Computed values

| crystal | case | functional | remark | result |
|---|---|---|---|---|
| the aqueous conversion of [RuO2(C3H3O4)(OH)(H2O)] (trigonal bipyramidal, triplet, ligand bound by 1 carboxyl O, protonated at carboxyl O) to [RuO2(C3H3O4)(OH)(H2O)] (trigonal bipyramidal, singlet, ligand bound by 1 carboxyl O, protonated at carboxyl O) | ligand, in any protonation state: malonate | LC-ωPBE-D3(BJ)/SMD//B3LYP-D4 with no outer waters | not checked against measurements | standard free energy change ΔG° at 25 °C 18.4 kJ/mol |
| held-flat layered hexagonal ZnO with Se on the anion site at 8.33% occupancy | Zn48O44Se4 supercell, cell shape and volume relaxed to zero stress | HSE06 on r2SCAN+rVV10 geometries | not checked against measurements | relative energy with respect to the wurtzite phase 190.7 meV per formula unit |